Simulation summary

a-InGaZnO₄, O atom (neighbours Zn at 1.94 Å (which has 4 O), Zn at 2.00 Å (5 O), Zn at 2.03 Å (5 O), In at 2.29 Å (6 O); 3.51 Å from the defect) at an O vacancy holding one H (charge -1; as H on metal; the missing O was bonded to 1 In, 1 Ga and 1 Zn; nearest metals Ga at 1.8 Å, Zn at 2.1 Å, In at 2.6 Å, Zn at 2.7 Å and Zn at 3.3 Å)
functional: HSE06 ΔSCF on r²SCAN geometries
remark: not checked against measurements; a learned potential made the glass; it may ionize in a larger cell; metals trap two of the electrons, and in HSE06 such forms are almost never as stable as charge +1; includes a lasting rearrangement of the glass; without the cell's charged background, about 0.2 eV higher per unit of positive charge
O 1s core-level shift (CLS) from the mean O binding energy in the pristine film: -1.33 eV